Simulation summary

Task: estimate the RPBE//r2SCAN+rVV10 result for the etch step (*Si)2(*SiI)SiI + HF(g) → (*Si)2(*SiI)SiF + HI(g) (HF replacing I) on I/Si(100)-(2×1) with I-Si-Si-I dimers (periodic slab with a lateral area of 1.18 nm²) (remark: not checked against measurements; includes the strain of a crowded layer).
Answer: adsorption energy before reaction (negative if bound) -0.06 eV, reaction energy (from the separated reactants to the separated products) -0.81 eV, reaction energy (from the separated reactants to the adsorbed products, before desorption) -0.78 eV and desorption energy of the gaseous product -0.03 eV

Q: What does HSE06-D3(BJ)//r2SCAN+rVV10 give for the etch step (*O)3Si(NH2) + HF(g) + H2O(g) → (*O)3SiF + H2O(g) + NH3(g) (HF replacing NH2, with H2O as the proton's relay) on (101) α-cristobalite SiO<sub>2</sub> bearing 4.9 NH<sub>2</sub> groups per nm² (periodic slab with a lateral area of 1.63 nm²) (remark: the surface is metastable, as it has a lower form)?
A: The computed gap of the thin slab with its surface states (before the step) is 6.05 eV, the highest occupied level of the slab (before the step, relative to vacuum) is -6.70 eV, the lowest unoccupied level of the slab (before the step, relative to vacuum) is -0.64 eV, the computed gap of the thin slab with its surface states (after the step, with any gaseous product gone) is 5.86 eV, the highest occupied level of the slab (after the step, with any gaseous product gone, relative to vacuum) is -6.61 eV and the lowest unoccupied level of the slab (after the step, with any gaseous product gone, relative to vacuum) is -0.75 eV.

Task: estimate the DFT (r2SCAN) result for an In atom (neighbours O at 2.07, 2.11, 2.20, 2.23 and 2.36 Å; H at 1.79 Å; nearest metal Ga at 2.92 Å; 1.79 Å from the defect) at interstitial H (charge -1; as H on metal; nearest metals In at 1.8 Å, Ga at 2.0 Å, Zn at 2.0 Å, Ga at 2.8 Å and Ga at 3.1 Å) in a-In–Ga–Zn–O with cation ratio In:Ga:Zn = 3:2:1 (remark: not checked against measurements; a learned potential made the glass; usually not the lowest form at this charge; without the cell's charged background, about 0.2 eV higher per unit of positive charge; with the core hole its sign may differ).
Answer: initial-state In 1s binding-energy shift (relative to its element's mean in the defect-free film) 0.14 eV and initial-state In 1s binding-energy shift (relative to the same atom without the defect) 0.17 eV

Q: What does DFT (r2SCAN) give for a Zn atom (bonded to 4 O; 2.74 Å from the defect) at interstitial H (charge -1; as H on metal; nearest metals Zn at 1.6 Å, Zn at 2.0 Å, Zn at 2.7 Å, Zn at 2.9 Å and Zn at 3.0 Å) in a-Ga-Zn-O (cation ratio Ga:Zn = 1:2) (remark: such values missed their lab check; a learned potential made the glass; usually not the lowest form at this charge; includes a lasting rearrangement of the glass)?
A: The quadrupole coupling C_Q of ⁶⁷Zn is 29.0 MHz and the field-gradient asymmetry η is 0.46.

Task: estimate the DFT (r2SCAN) result for an interstitial O atom in Al<sub>3</sub>GaP<sub>4</sub> (space group P-43m) (chemically ordered alloy).
Answer: distance from the O atom to its nearest neighbour, Al (charge -2) 1.84 Å

Task: estimate the rev-vdW-DF2 result for Ta(CH<sub>3</sub>O)<sub>4</sub>(NH<sub>3</sub>)(ads) on nitrogen-terminated ε-TaN(10-11).
Answer: net Bader charge on the adsorbate -0.28 e, work function change on adsorption (one adsorbate per 1.96 nm²) -0.86 eV and highest harmonic wavenumber of the adsorbate 3423 cm-1

Task: estimate the hybrid DFT (HSE06) result for an O vacancy near the amorphous SiO<sub>2</sub>/β-Ga<sub>2</sub>O<sub>3</sub>(010) interface (a-SiO<sub>2</sub> side, 0.4 Å from interface 1, local coordination 2 Ga + 1 Si) (remark: one site in one model).
Answer: net spin moment (charge state 0) 0.00 μB and shortest distance across the vacancy, Si-Ga (charge state 0) 2.42 Å

Q: What does r2SCAN+rVV10 give for the reaction O-Zr(NMe2)3* + H2O → O-Zr(NMe2)2(OH)* + HNMe2 (co-reactant's ligand exchange; following O-H* + Zr(NMe2)4 → O-Zr(NMe2)3* + HNMe2; the grafted Zr is bonded to two O and one OH of the surface) on hydroxylated monoclinic ZrO2(001), with 7.5 bridging OH per nm² (1.07 nm² cell) (remark: this method missed its lab check on barriers; a higher saddle may lie on the way; a lower path may exist; the barrier may be largely the molecule's release from another site)?
A: The activation barrier (from the adsorbed state) is 0.66 eV, the transition-state energy (relative to the separated reactants) is -0.33 eV and the reverse barrier (from the adsorbed products) is 1.14 eV.

Task: estimate the HSE06 (relaxed in HSE06) result for O-vacancy defect in a-In-Ga-Sn-O of metal composition In:Ga:Sn = 4:1:1 (atomic) (remark: a learned potential made the glass; not checked against measurements; the RPA puts such levels lower in energy; leaves out sites that trap nothing; some of its traps are shallow in r2SCAN, and may ionise in a larger cell).
Answer: standard deviation over sites of the transition level (+2/0) 0.47 eV, standard deviation over sites of the transition level (+2/0, after any downhill hop at each charge) 0.48 eV and standard deviation over sites of the transition level (+2/0, with both charges kept at one site) 0.29 eV

Q: What does HSE06 on r2SCAN geometries give for an O atom (bonded to 3 Ga; 3.85 Å from the defect) at interstitial H (charge +1; as a hydroxyl; nearest metals Ga at 2.3 Å, Ga at 2.6 Å, Ga at 2.7 Å, Ga at 2.7 Å and Ga at 2.9 Å) in amorphous-phase Ga<sub>2</sub>O<sub>3</sub> (remark: such values missed their lab check; a learned potential made the glass)?
A: The quadrupole coupling C_Q of ¹⁷O is 5.95 MHz.

Task: estimate the transition-state theory on RPBE//r2SCAN+rVV10 result for the etch step *AlCl + HCl(g) → *AlCl-Cl + H (on 1 O) (HCl splitting its H-Cl bond) on surface-chlorinated α-Al<sub>2</sub>O<sub>3</sub>(0001) with terminal Cl and bridging OH coverages of 5.1 and 5.1 nm⁻², respectively (periodic slab with a lateral area of 1.37 nm²) (remark: not checked against measurements; a lower path may exist).
Answer: log10 of the rate of crossing the barrier in s⁻¹ (from the gas at 1 Torr, per free site, 25 °C) -19.0, log10 of the rate of crossing the barrier in s⁻¹ (from the gas at 1 Torr, per free site, 250 °C) -10.0 and log10 of the rate of crossing the barrier in s⁻¹ (from the gas at 1 Torr, per free site, 600 °C) -5.1

Q: What does rev-vdW-DF2 give for the band of the antisymmetric C-H stretch of CH2 bonded to C and three Mo (one mode per cell) at the reacting site before the step Et* → CH2=CH2* + H* (earlier: Et is adsorbed alone) on bare (110)-oriented Mo (lateral cell size 1.1 nm²)?
A: The mean length of the stretching bonds is 1.136 Å.